Computed values

Within DFT (r2SCAN), tetragonal Ga1 Ru1 Sr1 (space group P4/nmm, No. 129) is found to have an atomic volume of 24 A^3/atom. Within DFT (PBEsol), a neutral vacant Ge site (next to 3 Ge and 1 Si) in trigonal C1 Ge3 Si2 (space group P3m1, No. 156) (24-atom cell, μi = μi(pure element)) is found to have a formation enthalpy of 1.0 eV. the orthorhombic Co1 Ir3 (100) surface (space group Imm2, No. 44) (d_slab = 8.1 Å) was studied in MACE-MPA-0 (machine-learned potential), where its surface energy σ equals 2.7 J/m^2. orthorhombic Ga1 S6 Y3 (space group Cmc2_1, No. 36) was studied in AM05 (remark: doubtful: it includes the strain energy of another functional's geometry), where its formation energy per atom equals -1.9 eV atom⁻¹. Within DFT (PBEsol), a (001) thin film of Nb8 Ta1 Ti2 (thickness: approx. 12 Å, indexing: ordered cell, substitution: Zr for outermost Nb) is found to have a work function of 3.3 eV. the dittmarite-type KH2MnPO5 (100) surface (d_slab = 11.3 Å) was studied in hybrid DFT (HSE06) (remark: not the ground state), where its net magnetization equals 0.5 μB per atom. Substitutional Ag on the Hg site in tetragonal Cd2 Hg2 Se1 Te3 (space group P-4m2, No. 115) (1 out of 8) was studied in hybrid DFT (HSE06) (remark: doubtful: it includes the strain energy of another functional's geometry), where its energy of substitution equals 0.8 eV. trigonal Ag3 Au2 La4 (space group P-3m1, No. 164) was studied in DFT (PBEsol), where its C33 equals 75.06 GPa, its C44 equals 14.95 GPa, its Poisson's ratio νH in the Hill approximation equals 0.371, its vL (polycrystal) equals 3.043 km s⁻¹, its polycrystalline transverse sound velocity equals 1.380 km s⁻¹ and its Debye temperature ΘD from the average sound velocity equals 159.3 K.